H₂ on CH₂CHCH₂/Mo(110) at a precoverage of 1.8 CH₂CHCH₂/nm², supercell area of 1.12 nm² by rev-vdW-DF2 (remark: this method missed its lab check on clean surfaces; it may split as it lands) => change in adsorption energy from the clean surface (positive if weaker) 0.01 eV